DFT results

N on O's site near the interface of amorphous Al2O3 on β-Ga2O3(-201), interface 1, 3.3 Å deep in β-Ga2O3 / hybrid DFT (HSE06) (remark: one site in one model; a metastable level; this method missed its lab check) / ε(+3/+2) above the β-Ga2O3 valence band maximum 0.83 eV / ε(+2/+1) above the β-Ga2O3 valence band maximum 2.22 eV / ε(+1/0) above the β-Ga2O3 valence band maximum 1.23 eV